| Compound | Symmetry | Method | Calculated Eg^dir [eV] |
|---|---|---|---|
| Sc₂PbS₄ | Pnma, No. 62 | HSE06 | 2.61 |